DFT results

Q: What does DFT-r2SCAN give for VZnGa2 in P4/mmm?
A: The net magnetic moment is 0.29 μB/atom.